| Compound | Symmetry | System | Theory | Remark | Result |
|---|---|---|---|---|---|
| InAu3 | Pmm2 | - | PBEsol | - | electronic density of states near the Fermi level (within about 0.2 eV) 0.281 states/eV per atom; Fermi-surface average of v_F 11.52 10⁵ m/s; ħω_p (directional average) 7.541 eV; mean ρ_0 × λ over crystal directions 10.67 10⁻¹⁶ Ω m² |
| CuPtPd2 | P4/mmm | fixed Pd2PtAu cell | N12 | - | electronic density of states near the Fermi level (within about 0.2 eV) 1.552 states/eV per atom; Fermi-surface average of v_F 2.362 10⁵ m/s |
| AlHf4TiC2 | P-6m2 | - | r²SCAN+SOC | - | electronic density of states near the Fermi level (within about 0.2 eV) 0.363 states/eV per atom |
| SnMo5 | Cmmm | - | PBEsol | - | electronic density of states near the Fermi level (within about 0.2 eV) 0.887 states/eV per atom; ħω_p (directional average) 4.824 eV; mean ρ_0 × λ over crystal directions 8.706 10⁻¹⁶ Ω m² |
| AuBa2 | R-3m | - | OFR2 | - | electronic density of states near the Fermi level (within about 0.2 eV) 0.937 states/eV per atom; Fermi-surface average of v_F 3.748 10⁵ m/s |
| Al2Ni3CuTi2 | P-4m2 | - | r²SCAN-L | - | electronic density of states near the Fermi level (within about 0.2 eV) 0.719 states/eV per atom |
| IrTi3Zr2 | R-3m | - | HISS | - | electronic density of states near the Fermi level (within about 0.2 eV) 0.969 states/eV per atom |
| Pd8CuCo | Cmmm | P = 6 GPa | r2SCAN | - | electronic density of states near the Fermi level (within about 0.2 eV) 1.045 states/eV per atom; near-E_F spin polarization -56.15 %; largest local magnetic moment (spin contribution) 2.371 Bohr magnetons |
| SnCd4Se5 | I4/mmm | - | HSE06 | - | electronic density of states near the Fermi level (within about 0.2 eV) 0.085 states/eV per atom |
| ZnAu3La2 | Pmm2 | - | r2SCAN | - | electronic density of states near the Fermi level (within about 0.2 eV) 0.719 states/eV per atom; ħω_p (directional average) 4.196 eV; mean ρ_0 × λ over crystal directions 15.34 10⁻¹⁶ Ω m² |
| Y4Al2O | I4/mmm | - | PBEsol | doubtful: the average over energy may be far from the value at the Fermi level itself, and can even change the other way | electronic density of states near the Fermi level (within about 0.2 eV) 0.602 states/eV per atom |
| SnMg3Te4 | R-3m | - | LDA | - | electronic density of states near the Fermi level (within about 0.2 eV) 0.071 states/eV per atom |
| Ti2ZrNbN4 | Pmm2 | fixed HfZrTi2N4 cell | SCAN | - | electronic density of states near the Fermi level (within about 0.2 eV) 0.435 states/eV per atom |
| ZrScSi2As2 | P4mm | - | optB86b-vdW | - | electronic density of states near the Fermi level (within about 0.2 eV) 0.520 states/eV per atom |
| Ti2SiN | P6_3/mmc | - | PBEsol | - | electronic density of states near the Fermi level (within about 0.2 eV) 0.359 states/eV per atom; Voigt–Reuss–Hill shear modulus 124.0 GPa; Hill-averaged Young's modulus 307.0 GPa; single-crystal elastic constant C11 313.8 GPa; single-crystal elastic constant C12 114.2 GPa; single-crystal elastic constant C13 134.7 GPa |
| Sb3AlN3P | P3m1 | fixed In3AlN3P cell | PBEsol | - | electronic density of states near the Fermi level (within about 0.2 eV) 0.347 states/eV per atom |